Density: calculated and measured

### MnO(OH) (Pnma)
| source | value | notes |
|---|---|---|
| measured | 4.171 g/cm³ | groutite, calculated from X-ray cell |
| measured | 4.144 g/cm³ | groutite, measured specific gravity |
| r2SCAN+rVV10 | 4.23 g/cm³ | calculated |
| r2SCAN+U+rVV10 | 4.19 g/cm³ | calculated |
| r2SCAN | 4.16 g/cm³ | calculated |

### BaGd2S4 (Pnma)
| source | value | notes |
|---|---|---|
| measured | 5.19 g/cm³ | CaFe2O4 type, X-ray density |
| measured | 5.13 g/cm³ | CaFe2O4 type, pycnometry |
| r2SCAN+rVV10 | 5.29 g/cm³ | calculated |
| r2SCAN | 5.21 g/cm³ | calculated |

### Sr3Ga2P4 (C2/c)
| source | value | notes |
|---|---|---|
| measured | 3.931 g/cm³ | monoclinic, single crystal, 200 K, X-ray density |
| HSE06 | 3.89 g/cm³ | calculated |
| r2SCAN+rVV10 | 3.94 g/cm³ | calculated |
| r2SCAN | 3.89 g/cm³ | calculated |

### stillwellite-type CaBPO5
| source | value | notes |
|---|---|---|
| measured | 3.106 g/cm³ | hexagonal |
| measured | 3.15 g/cm³ | trigonal, X-ray density |
| r2SCAN | 3.153 g/cm³ | calculated |